When W substituting for Nb in VNb2TaC4 (P4/mmm) (1 in 8) is calculated with OFR2 (remark: doubtful: it includes the strain energy of another functional's geometry), the substitutional energy is 1.51 eV.
When Sb substituting for Sn (site 2 of 2) in CaPd₁₂Sn₃ (P4/mmm) (1 of 6 replaced) is calculated with LDA (remark: doubtful: it includes the strain energy of another functional's geometry), the substitutional energy is 0.36 eV.
We ran PBEsol on Eu substituting for La in La₂LuO₆Y (P2₁/c) (1 of 8 replaced) and found that its substitutional energy is 1.69 eV.
We ran r2SCAN on Cr substituting for Al in β1-AlCu₃ (1 of 8 replaced) (remark: doubtful) and found that its substitutional energy is 1.44 eV.
When S substituting for Br in Br₂CsTl (R3̄m) (1 of 14 replaced) is calculated with SevenNet-l3i5 (machine-learned potential), the substitutional energy is 1.94 eV.
When Hf substituting for Ta (site 1 of 2) in 4Hc-TaSe2 (P63mc) (1 in 16) is calculated with optPBE-vdW (remark: doubtful: it includes the strain energy of another functional's geometry), the substitutional energy is -0.92 eV.
We ran PET-OMAD-S (machine-learned potential) on Sb substituting for Sn in SnTi₂ (P6₃/mmc) (1 of 12 replaced) and found that its substitutional energy is -0.25 eV.
When Al substituting for W in BW₂ (I4/mcm) (1 of 16 replaced) is calculated with AM05 (remark: doubtful: it includes the strain energy of another functional's geometry), the substitutional energy is 0.32 eV.
We ran PBEsol on Au substituting for Mg in MgSn2 (P-62m) (1 in 12) (remark: doubtful) and found that its substitutional energy is -0.29 eV.
We ran r2SCAN+SOC on In substituting for Sn in SnGe11 (R3) (1 in 4) (remark: doubtful: it includes the strain energy of another functional's geometry) and found that its substitutional energy is 0.26 eV.
When Si substituting for As (site 3 of 4) in As₄Ga₆PSb (Pmm2) (1 of 8 replaced) is calculated with r2SCAN, the substitutional energy is 1.62 eV.
We ran r2SCAN+SOC on Cd substituting for Ga in Ba2Mg2Ga (P-1) (1 in 6) (remark: doubtful: it includes the strain energy of another functional's geometry) and found that its substitutional energy is 0.33 eV.
When Pt substituting for Rh (site 2 of 2) in As₂RhSi₃ (P1) (1 of 6 replaced) is calculated with optB86b-vdW (remark: doubtful: it includes the strain energy of another functional's geometry), the substitutional energy is 0.29 eV.
When As substituting for Bi in Ba2Bi (I4/mmm) (1 in 10) is calculated with r2SCAN, the substitutional energy is -0.05 eV.
We ran PET-OMat-S (machine-learned potential) on Bi substituting for Sn in PdSn₂Zr₆ (P31m) (1 of 6 replaced) and found that its substitutional energy is 0.46 eV.
We ran r2SCAN on In substituting for Mg in AsMg₂P₃Sn₂ (C2) (1 of 12 replaced) (remark: doubtful) and found that its substitutional energy is 1.54 eV.